Compound & Symmetry & Functional & Energy of formation [eV per atom] \\
\hline
La6Bi2PTe3 & C2/m & r2SCAN+rVV10 & -1.69 \\